We ran PBEsol on HfTa2MoW2C6 [Pm] (remark: doubtful: the cell and its end members may not have kept one structure) and found that its HfTa2Mo3C6–HfTa2W3C6 mixing energy (Pm endmembers as reference) is 0.307 meV/atom.